Q: What does derived from r²SCAN, and from the RPA on the lowest face (on RPBE's orbitals, with r²SCAN's relaxation) give for HfAu [P4/nmm]?
A: The Gb/γ$_s$ with b the interatomic spacing and γ$_s$ from the RPA is 10.2.